r2SCAN meta-GGA predicts that CaScIn4O8 (space group R3m) has an electrons per atom (filled shells, Sc 3d) of 1.1, a band centre from the Fermi level (filled shells, Sc 3d) of -5.82 eV, an electrons per atom (filled shells, In 5s) of 0.7, a band centre from the Fermi level (filled shells, In 5s) of -7.22 eV, an electrons per atom (filled shells, In 5p) of 0.7 and a band centre from the Fermi level (filled shells, In 5p) of -6.04 eV.

r2SCAN meta-GGA predicts that Cu2O(AsO4) (space group Pnnm) has an electrons per atom (filled shells, O 2p) of 5.0 and a band centre from the Fermi level (filled shells, O 2p) of -3.65 eV.

r2SCAN meta-GGA predicts that Ba3InRh2O9 (space group P63/mmc, #194) has an electrons per atom (filled shells, Ba 5p) of 5.9, a band centre from the valence band top (filled shells, Ba 5p) of -11.42 eV, an electrons per atom (filled shells, In 5s) of 0.5, a band centre from the valence band top (filled shells, In 5s) of -6.63 eV, an electrons per atom (filled shells, In 5p) of 0.7 and a band centre from the valence band top (filled shells, In 5p) of -4.50 eV.

r2SCAN meta-GGA predicts that Ca2Ga3Ge (space group Cm, #8) has an electrons per atom (filled shells, Ga 4s) of 1.2, a band centre from the Fermi level (filled shells, Ga 4s) of -6.52 eV, an electrons per atom (filled shells, Ga 4p) of 2.4, a band centre from the Fermi level (filled shells, Ga 4p) of -3.14 eV, an electrons per atom (filled shells, Ge 4s) of 1.5 and a band centre from the Fermi level (filled shells, Ge 4s) of -8.61 eV.

r2SCAN meta-GGA gives K2NaGeF8 (space group P-1, #2) an electrons per atom (filled shells, K 3p) of 6.0, a band centre from the valence band top (filled shells, K 3p) of -9.28 eV, an electrons per atom (filled shells, Ge 4s) of 0.5, a band centre from the valence band top (filled shells, Ge 4s) of -6.23 eV, an electrons per atom (filled shells, Ge 4p) of 0.7 and a band centre from the valence band top (filled shells, Ge 4p) of -3.51 eV.

r2SCAN meta-GGA predicts that Sc2RuZn4 (space group P4/nmm, #129) has an electrons per atom (filled shells, Sc 3d) of 2.2, a band centre from the Fermi level (filled shells, Sc 3d) of -1.98 eV, an electrons per atom (filled shells, Ru 4d) of 7.9, a band centre from the Fermi level (filled shells, Ru 4d) of -2.14 eV, an electrons per atom (filled shells, Zn 3d) of 9.9 and a band centre from the Fermi level (filled shells, Zn 3d) of -7.44 eV.

r2SCAN+rVV10 gives AcInSn2Br8 (space group P-1) an electrons per atom (filled shells, In 5s) of 1.9, a band centre from the valence band top (filled shells, In 5s) of -2.28 eV, an electrons per atom (filled shells, In 5p) of 0.8, an electrons per atom (filled shells, Ac 6d) of 1.6, an electrons per atom (filled shells, Ac 5f) of 0.4 and a band centre from the valence band top (filled shells, Ac 5f) of -2.35 eV.

r2SCAN+rVV10 predicts that GdSeCl (space group Pmmn, #59) has an electrons per atom (filled shells, Gd 5d) of 1.7, an electrons per atom (filled shells, Gd 4f) of 7.1, a band centre from the valence band top (filled shells, Gd 4f) of -4.33 eV, an electrons per atom (filled shells, Se 4p) of 4.7, a band centre from the valence band top (filled shells, Se 4p) of -1.39 eV and an electrons per atom (filled shells, Cl 3p) of 5.4.

r2SCAN+U gives CaBiCr2O6 (space group Pmn21) an electrons per atom (filled shells, O 2p) of 5.0 and a band centre from the Fermi level (filled shells, O 2p) of -3.30 eV.

r2SCAN+rVV10 predicts that Ba6N3ClF2 (space group P-3m1, #164) has an electrons per atom (filled shells, Ba 5p) of 5.9, a band centre from the valence band top (filled shells, Ba 5p) of -12.50 eV, an electrons per atom (filled shells, N 2p) of 4.7, a band centre from the valence band top (filled shells, N 2p) of -0.42 eV, an electrons per atom (filled shells, Cl 3p) of 5.7 and a band centre from the valence band top (filled shells, Cl 3p) of -4.60 eV.

r2SCAN meta-GGA gives Pd2CuZn3 (space group P4/mmm, #123) an electrons per atom (filled shells, Pd 4d) of 9.6, a band centre from the Fermi level (filled shells, Pd 4d) of -3.36 eV, an electrons per atom (filled shells, Cu 3d) of 9.8, a band centre from the Fermi level (filled shells, Cu 3d) of -3.39 eV, an electrons per atom (filled shells, Zn 3d) of 10 and a band centre from the Fermi level (filled shells, Zn 3d) of -7.58 eV.

r2SCAN meta-GGA predicts that Sr3Pd2Ag2Ge4 (space group Immm, #71) has an electrons per atom (filled shells, Ge 4p) of 3.4 and a band centre from the Fermi level (filled shells, Ge 4p) of -2.61 eV.